Simulation summary

Compound & System & Theory & Remark & Result \\
\hline
an isolated pair of neutral Mn and Pd atoms & lowest electronic state found, relative to the separate atoms & scalar-relativistic PBE0 & not checked against measurements & interaction energy (0.25 Å apart) 11647.2 eV; interaction energy (0.3 Å apart) 7486.0 eV; interaction energy (0.35 Å apart) 5027.0 eV; interaction energy (0.4 Å apart) 3499.9 eV; interaction energy (0.45 Å apart) 2506.3 eV; interaction energy (0.5 Å apart) 1845.0 eV \\
single gas-phase pair of neutral Xe and Bi atoms & state: lowest found, energy reference: free atoms & scalar-relativistic Hartree-Fock & not checked against measurements; lacks spin-orbit coupling, which matters here & interaction energy (1.2 Å apart) 183.4 eV; interaction energy (1.3 Å apart) 126.7 eV; interaction energy (1.4 Å apart) 89.31 eV; interaction energy (1.5 Å apart) 63.85 eV; interaction energy (1.6 Å apart) 46.10 eV; interaction energy (1.8 Å apart) 24.51 eV \\